Computed values

NiPt3H2 (R-3m)
functional: DFT (r2SCAN)
ΔE$_{f}$: 0.10 eV atom⁻¹

Sn27O52 (P2/m)
functional: hybrid DFT (HSE06)
calculated bandgap energy: 1.09 eV

(0001) Bi$_{3}$S$_{4}$Cl surface (R3m, no. 160)
functional: DFT (r2SCAN)
E$_{surf}$: 0.03 J/m2

LiO2 (R-3m)
functional: DFT (r2SCAN)
bulk elastic modulus: 62 GPa

CaSc$_{4}$B$_{4}$ON$_{2}$ (P3m1, no. 156)
functional: DFT (r2SCAN)
mean atomic volume: 11.1 Å³ per atom

(101) Cs$_{4}$Te$_{3}$S$_{3}$ surface (P2$_{1}$/m, no. 11)
functional: r2SCAN+rVV10
E$_{surf}$: 0.24 J/m2

Na$_{4}$Fe$_{3}$Ge$_{3}$O$_{12}$(O$_{3}$) (P$\bar{4}$, no. 81)
functional: r2SCAN+U
magnetic moment per atom: 0.04 μB/atom

GeP$_{3}$ (R$\bar{3}$m, no. 166)
functional: r2SCAN+rVV10
ΔE$_{f}$: 0.01 eV atom⁻¹

La$_{2}$ZrS$_{5}$ (Pnma, no. 62)
functional: r2SCAN+rVV10
ΔE$_{f}$: -2.33 eV atom⁻¹

(0001) FeCoSi$_{4}$ surface (R$\bar{3}$m, no. 166)
functional: DFT (r2SCAN)
E$_{surf}$: 1.49 J/m2

HgBeTe2 (I-42d)
functional: r2SCAN+rVV10
ΔE$_{f}$: -0.30 eV atom⁻¹

(110) KYTe$_{4}$ surface (P4/nbm, no. 125)
functional: r2SCAN+rVV10
E$_{surf}$: 0.48 J/m2